Formula  Space group  Case  Theory  Remark  Result
MgYAu4Zn2  R-3m  -  HSE  -  D(E) averaged from about 0.4 eV below to about 0.4 eV above EF 0.321 states/eV per atom
Y6Ga6Se2S  C2/m  -  GGA-PBEsol  -  volume per atom 21.1 Å³/atom
Zn5AuY2  P21/m  -  GGA-PBEsol  -  D(E) averaged from about 0.4 eV below to about 0.4 eV above EF 0.538 states/eV per atom
Al3ZnCa3Ge2  P31m  As_Ge, on 1 of 6 sublattice sites  r²SCAN  -  substitution energy E_sub -0.78 eV
Al8Cu2Ni3Rh3  P4/mmm  -  AM05  -  D(E) averaged from about 0.4 eV below to about 0.4 eV above EF 0.386 states/eV per atom
Zn2Ni6N  P4/mmm  -  PBEsol+DMFT  -  long-time d-shell moment in the paramagnet (maximum over sites) 0.221 Bohr magnetons; instantaneous d-shell moment (maximum over sites) 1.023 Bohr magnetons
Cr2CdBaO8  I-4m2  -  DD-RSH-CAM  -  computed energy band gap 5.42 eV
Al3NP2  Imm2  -  HSE03  -  computed maximum bandgap in the neighbourhood of the Fermi energy 0.882 eV; computed HOMO-LUMO energy gap ΔEHL 0.882 eV
Zn7Ag5La  C2  (100) slab, thickness t = 13.7 Å  HSE  doubtful: it includes the strain energy of another functional's geometry  surface energy γ 1.02 J/m²
In3Ru  -  thin film exposing the (100) face, around 7 angstroms thick, outermost indium swapped out for lead  HSEsol+SOC  doubtful: this k-mesh is coarse for a metal  work function Φ 4.22 eV
Zr6B2CS3  C2/m  (100) slab, thickness t = 15.0 Å  r2SCAN+SOC  -  D(E) averaged from about 0.2 eV below to about 0.2 eV above EF 0.282 states/eV per atom
RuLiO3  Pnma  (001) slab, thickness t = 10.0 Å  r²SCAN  -  average nearest-neighbor distance 1.850 angstrom; distance between the top and bottom atomic planes of the slab 10.18 angstrom; minimum interatomic distance 1.683 angstrom
Fe2Ge  -  (110) film, about 11 Å thick, with Ru for the outermost Fe  HISS  -  D(E) averaged from about 0.2 eV below to about 0.2 eV above EF 0.342 states/eV per atom; spin polarization near the Fermi level -13.49 %; largest atomic spin magnetic moment 3.025 Bohr magnetons
GaCuTi4N2  P-6m2  neutral Cu_i, 32 atoms per supercell  r²SCAN  doubtful: the result may have an error that comes from the set-up or the analysis  maximum host-atom displacement 1.654 angstrom
ordered CsCaAs0.5Sb0.5  P4mm  -  r²SCAN  -  C44 5.85 GPa; ν (Hill average) 0.278; polycrystalline longitudinal elastic wave velocity vl 2.997 km/s; vt (polycrystal) 1.662 km/s; θD from elastic constants 160.5 K
Sn2In2AuAg  P-4m2  -  rMGGAC  doubtful  D(E) averaged from about 0.4 eV below to about 0.4 eV above EF 0.337 states/eV per atom
SnAlPt5  P4/mmm  neutral V_Al, 28-atom supercell, elemental reference states  DFT-LDA  doubtful: it includes the strain energy of another functional's geometry  E_form 5.01 eV
Al4PdIr2La  R-3m  -  HSE03  -  D(E) averaged from about 0.4 eV below to about 0.4 eV above EF 0.328 states/eV per atom
ZrIr2Si  Cmcm  (001) surface, 10.3 Å film  vdW-DF  doubtful: it includes the strain energy of another functional's geometry  surface energy γ 2.89 J/m²
LaCuS2  P3m1  (11-20) surface, 10.1 Å film  HSE  -  computed energy band gap 2.57 eV
CoTaSi  Pnma  neutral V_Co, 24 atoms per supercell  GGA-PBEsol  -  D(E) averaged from about 0.4 eV below to about 0.4 eV above EF 0.534 states/eV per atom
ordered Hf0.5Ti0.5S0.5Se1.5  -  nanosheet  HSEsol  -  electron affinity χ 5.30 eV
CuAgCdGeSe2Te2  P1  -  PET-MAD-S 1.6+D3(BJ) (machine-learned potential)  -  E_mix (ref. Ag2CdGeSe2Te2 and Cu2CdGeSe2Te2, both C2) -0.286 meV atom⁻¹
Ir3Co  Pmmm  Ru substituting for Co, 12.5% Ru  GGA-PBEsol  -  cell parameter a 2.676 angstrom; b-axis lattice constant 3.736 angstrom; lattice constant c 5.314 angstrom; average bond length at the dopant site (12 nearest neighbors) 2.657 angstrom; relative variation of the volume per atom 0.589 %